Computed values

Q: What does r2SCAN+U give for Ca$_{4}$Mg$_{3}$FeSi$_{8}$O$_{24}$ (P1, no. 1)?
A: The on-site magnetic moment m_Fe is 3.45 μ_B.